First-principles data

[r2SCAN] Sc4GeCSb (space group Cmcm, #63): formation energy = -0.93 eV/atom
[r2SCAN] Nb5Mo (space group P4/mmm): formation energy = -0.04 eV/atom
[r2SCAN] BaAg5In (space group I-4m2): formation energy = -0.19 eV/atom
[r2SCAN] GaPt2ScLa (space group I-4m2, #119): formation energy = -1.16 eV/atom